Computed values

According to DFT (PBEsol), HfSnSi<sub>2</sub>O<sub>8</sub> (No. 12) has a transverse speed of sound in a polycrystal of 4.438 km/s and an elastic Debye temperature of 682.0 K.
At the rigid-ion Morse (force field) level, Ba<sub>4</sub>SiGe<sub>3</sub>O<sub>12</sub> (No. 1) shows a transverse speed of sound in a polycrystal of 1.945 km/s and an elastic Debye temperature of 249.3 K.